1. low-density a-InGaZnO<sub>4</sub> model with ρ = 5.24 g·cm⁻³, Ga atom (bonded to 4 O at 1.82 to 1.87 Å) (the higher in coupling of 2 such), pristine structure from quench run 8: LAK on r²SCAN geometries (remark: such values missed their lab check; a learned potential made the glass) ⁷¹Ga quadrupolar coupling constant C_Q 7.1 MHz